DFT results

compound, symmetry, system, functional, longitudinal elastic stiffness given to AMSET [GPa]
MoO3, "R-3, no. 148", "temperature: 900, bands: hse06, carriers: electrons, doping: 19", strained cells' stresses (r2SCAN), 69
Na5SrNbP4, "Cmc21, no. 36", "temperature: 900, bands: hse06, carriers: holes, doping: 19", strained cells' stresses (r2SCAN), 55
MgTe8, "C2, no. 5", "temperature: 600, bands: hse06, carriers: holes, doping: 19", strained cells' stresses (r2SCAN+rVV10), 47
Lu3YC3, R3c, "temperature: 600, bands: hse06, carriers: holes, doping: 19", strained cells' stresses (r2SCAN), 152
TeSe2, C2, -, strained cells' stresses (r2SCAN+rVV10), 40
Ag2MgSnTe4, "I-4, no. 82", "temperature: 900, carriers: electrons, doping: 19", strained cells' stresses (r2SCAN+rVV10), 59
SrCu2SiTe4, "I-42m, no. 121", "temperature: 600, bands: hse06, carriers: electrons, doping: 19", strained cells' stresses (r2SCAN), 44
half-Heusler HfIrSb, "F-43m, no. 216", "temperature: 900, bands: hse06, carriers: holes, doping: 19", strained cells' stresses (r2SCAN), 274
Th3As4, "I-43d, no. 220", "temperature: 600, bands: hse06, carriers: holes, doping: 19", strained cells' stresses (r2SCAN), 175
FeSi2, Cmce, -, strained cells' stresses (r2SCAN), 394
In2Ga2SiTe4, "C2, no. 5", "temperature: 600, bands: hse06, carriers: electrons, doping: 19", strained cells' stresses (r2SCAN+rVV10), 65
CdZnSbAs, "P212121, no. 19", "temperature: 600, bands: hse06, carriers: holes, doping: 19", strained cells' stresses (r2SCAN), 97
Li3Zr3TiNi4In3Pb, Cm, "temperature: 300, bands: hse06, carriers: holes, doping: 19", strained cells' stresses (r2SCAN), 208
TlCu3S2, "Pbcn, no. 60", -, strained cells' stresses (r2SCAN), 50
BiNb3SbTe5, "Fmm2, no. 42", "temperature: 600, bands: hse06, carriers: holes, doping: 19", strained cells' stresses (r2SCAN+rVV10), 191
Rb2Na2Sn2Sb2BrCl, "R3m, no. 160", "temperature: 600, bands: hse06, carriers: electrons, doping: 19", strained cells' stresses (r2SCAN), 39